First-principles data

| Formula | Space group | Functional | Reflectivity at 450 nm [%] | Reflectivity at 550 nm [%] | Reflectivity at 633 nm [%] | Reflectivity at 650 nm [%] |
|---|---|---|---|---|---|---|
| N3SrZr2 | Immm | r²SCAN | 23 | 21 | 19 | 19 |
| Co2HfNi | P4/mmm | r²SCAN | 58 | 60 | 58 | 58 |
| As2Ba3P2Zn2 | C2/m | r2SCAN+rVV10 | 40 | 38 | 35 | 34 |
| Al5Cu5La2 | Pmmm | r²SCAN | 59 | 59 | 58 | 58 |
| BaMo6S3Te3 | P-6 | r2SCAN+rVV10 | 43 | 43 | 41 | 40 |
| CoNiSiTi | F-43m | r²SCAN | 46 | 42 | 38 | 40 |
| Ge2PdRh3 | Pmc21 | r²SCAN | 50 | 54 | 57 | 57 |
| EuGaAl3 | I4mm | r²SCAN | 58 | 57 | 53 | 53 |